Computed values

## CsB2NbO6 (space group No. 166)
AM05 results
relative permittivity ε_r (electronic contribution, averaged over directions): 3.653
static refractive index n(0) averaged over directions: 1.911
extraordinary minus ordinary refractive index: -0.333